Simulation summary

According to DD-r2SCAN, a substitutional W impurity at the Hf site (W_Hf) in baddeleyite-type hafnium oxide (net spin 1 μB at charge +1 and 2 μB at charge 0) (remark: such values missed their lab check) has an emission bandwidth at 0 K for electron capture by a center of charge +1 of 0.57 eV.
According to r²SCAN, substitutional Ti (Ti_Ge) in α-germanium (net spin 0 μB at charge 0 and 1 μB at charge -1) (remark: such values missed their lab check) has a free-to-bound emission linewidth at 0 K (hole capture in charge state -1) of 0.05 eV.
According to HISS, a substitutional Pt impurity at the Hf site (Pt_Hf) in HZO (Pc) (net spin 1 μB at charge -1 and 0 μB at charge -2, in a metastable form at charge -1) (remark: such values missed their lab check) has an emission bandwidth at 0 K for electron capture by a center of charge -1 of 0.60 eV.
At the HSE06 level, a substitutional Pd impurity at the Si site (Pd_Si) in 4H-silicon carbide (on the hexagonal site of Si, net spin 1 μB at charge +1 and 2 μB at charge 0) (remark: such values missed their lab check) shows an emission bandwidth at 0 K for electron capture by a center of charge +1 of 0.34 eV and a free-to-bound emission linewidth at 0 K (hole capture in charge state 0) of 0.33 eV.
At the DD-r2SCAN level, a substitutional Au impurity at the Si site (Au_Si) in β-silicon nitride (net spin 1 μB at charge 0 and 0 μB at charge -1) (remark: the spin is unsure; such values missed their lab check) shows an emission bandwidth at 0 K for electron capture by a center of charge 0 of 0.48 eV and a free-to-bound emission linewidth at 0 K (hole capture in charge state -1) of 0.46 eV.
At the DD-r2SCAN level, Mo on Si's site in diamond cubic Si (Fd-3m) (net spin 2 μB at charge 0 and 1 μB at charge -1) (remark: such values missed their lab check) shows a free-to-bound emission linewidth at 0 K (hole capture in charge state -1) of 0.11 eV.
According to r²SCAN, a substitutional Re impurity at the Zr site (Re_Zr) in monoclinic zirconia (net spin 2 μB at charge -1 and 1 μB at charge -2, in a metastable form at charge -1) (remark: one charge is never the lowest (negative U); the spin is unsure; the host also self-traps holes; such values missed their lab check) has a free-to-bound emission linewidth at 0 K (hole capture in charge state -2) of 0.45 eV.
According to r²SCAN, Ir on Si's site in alpha-quartz SiO2 (P3221) (net spin 3 μB at charge 0 and 2 μB at charge -1, in a metastable form at charge -1) (remark: such values missed their lab check) has an emission bandwidth at 0 K for electron capture by a center of charge 0 of 0.52 eV and a free-to-bound emission linewidth at 0 K (hole capture in charge state -1) of 0.54 eV.
According to HISS, a substitutional Cd impurity at the Al site (Cd_Al) in sapphire (alumina) (net spin 1 μB at charge 0 and 0 μB at charge -1) (remark: such values missed their lab check) has an emission bandwidth at 0 K for electron capture by a center of charge 0 of 0.75 eV.
According to HSE06, a gallium–oxygen divacancy (V_Ga–V_O) in IGZO (P2/m) (with its cations ordered, on the O site with 2 Ga + 2 Zn neighbours at a mean 1.99 Å, net spin 1 μB at charge 0 and 0 μB at charge -1) (remark: such values missed their lab check) has an emission bandwidth at 0 K for electron capture by a center of charge 0 of 0.50 eV.
At the HSE06 level, a substitutional Pt impurity at the Ga site (Pt_Ga) in beta-gallium oxide (C2/m) (on the Ga site with 6 O neighbours at a mean 2.00 Å, net spin 0 μB at charge +1 and 1 μB at charge 0) (remark: the host also self-traps holes; such values missed their lab check) shows a free-to-bound emission linewidth at 0 K (hole capture in charge state 0) of 0.64 eV.
According to HISS, the Ga-vacancy pair (Ga_Si–V_Si) in zinc-blende SiGe (an ordered alloy, net spin 1 μB at charge -2 and 0 μB at charge -3) (remark: the same atoms are lower as another defect; the pair isn't bound at some charges; such values missed their lab check) has a free-to-bound emission linewidth at 0 K (hole capture in charge state -3) of 0.11 eV.
According to HSE06, Sb on N's site in wurtzite GaN (P63mc) (net spin 2 μB at charge +2 and 1 μB at charge +1) (remark: the spin is unsure; such values missed their lab check) has an emission bandwidth at 0 K for electron capture by a center of charge +2 of 0.37 eV.
At the DD-r2SCAN level, a substitutional P impurity at the O site (P_O) in bixbyite indium oxide (net spin 1 μB at charge +2 and 0 μB at charge +1) (remark: it has rearranged away from the named sites; one charge is never the lowest (negative U); the host also self-traps holes; such values missed their lab check) shows a free-to-bound emission linewidth at 0 K (hole capture in charge state +1) of 0.42 eV.